DFT results

Formula & Space group & Case & Method & Remark & Result \\
\hline
AuAl$_{2}$ intermetallic & Fm$\bar{3}$m & Sn diffusion via vacancies, substitutional on the Al site, paired with V_Al & RPBE on r2SCAN geometries & not checked against measurements & solute–vacancy binding enthalpy at 0 K (positive when the pair is bound) 0.36 eV \\
α-cristobalite SiO$_{2}$(101) surface with 4.9 single silanol groups/nm² & - & reaction O-Ge(OEt)3* + NH3 → O-Ge(NH2)(OEt)2* + EtOH (co-reactant's ligand exchange; following O-H* + Ge(OEt)4 → O-Ge(OEt)3* + EtOH; the grafted Ge is bonded to one O of the surface), computational cell spanning 1.63 nm^2 & HSE06-D3(BJ)//r2SCAN+rVV10 with a ωB97M-V cluster correction & r2SCAN+rVV10 missed its lab check on barriers; a higher saddle may lie on the way & energy barrier relative to the adsorbed reactants 0.94 eV; ΔE$_{TS}$ (vs. separated reactants) 0.21 eV; reverse activation energy relative to the adsorbed products 0.53 eV; largest energy rise from any state to any later state along the reaction coordinate, including product desorption 1.24 eV \\
pristine Mo(110) & - & band of the C-C stretch of CH bonded to two C and Ru (the lower in wavenumber of 2 such; one mode per cell) at the reacting site after the step RuCp2 → Ru(C5H5)* + C5H5*, slab model with a cell area of 1.1 nm² & rev-vdW-DF2 & not checked against measurements; the product may have lower forms & infrared intensity per cell for polarization perpendicular to the surface 2.4 km/mol \\
H/Si(100)-(2×1) with H-Si-Si-H dimers & - & etch step (*Si)2(*SiH)SiF + HF(g) + H2O(g) → (*Si)(*SiH)SiF2 + *SiH + H2O(g) (HF breaking the Si-Si back bond, with H2O as the proton's relay; doped with P; P in place of a subsurface Si, two bonds from the site), lateral cell size: 1.18 nm² & RPBE//r2SCAN+rVV10 & not checked against measurements; a state is metallic, and so sensitive to the k-mesh & coadsorption energy E$_{coads}$ of both reactant molecules (negative = bound) -0.27 eV; reaction energy from separated reactants to separated products at the most favorable site found -0.36 eV \\
YF$_{3}$(010) with a single YF$_{3}$ unit added & - & reaction Y* + 3 F* + 2 Hhfac(g) → YF(hfac)2(g) + 2 HF(g) at the added Y atom (originally bonded to 6 F), in-plane supercell area: 1.66 nm2 & r2SCAN+rVV10 & this method missed its lab check on which materials etch & energy change of the overall reaction per etched atom 2.10 eV \\
5-atom rhodium nucleus on the clean monoclinic ZrO$_{2}$($\bar{1}$11) surface & - & lowest in energy among the heaped or upright isomers & r2SCAN+rVV10 & - & shortest Rh-Rh bond length in the cluster 2.44 angstrom; distance to the nearest surface O atom 2.02 angstrom; Q$_{Bader}$ of the cluster 0.15 e; total Hirshfeld spin moment of the cluster 4.8 μB; adhesion energy relative to the free cluster frozen in its supported geometry (positive = bound) 6.78 eV \\
amorphous oxide of In and Zn in the atomic ratio 1:2 & - & O atom (bonded to 1 In and 3 Zn; 2.51 Å from the defect) at interstitial H (charge -1; as H on metal; nearest metals Zn at 1.6 Å, Zn at 1.7 Å, In at 2.8 Å, Zn at 2.8 Å and Zn at 3.3 Å) & HSE06 on r2SCAN geometries & such values missed their lab check; a learned potential made the glass; usually not the lowest form at this charge & oxygen-17 quadrupolar coupling C_Q -1.73 MHz \\
aniline adsorbed on hydroxylated α-Al2O3(1-102), with 4.1 terminal OH and 4.1 bridging OH per nm² & - & 0.82 intact molecules per nm² & r2SCAN+rVV10 & - & shortest adsorbate–surface N–Al distance 2.03 angstrom; shortest H···O hydrogen-bond distance (adsorbate N-H donor) 1.81 angstrom; largest adsorption-induced change in C-N bond length 0.043 angstrom; largest adsorption-induced change in N-H bond length 0.025 angstrom \\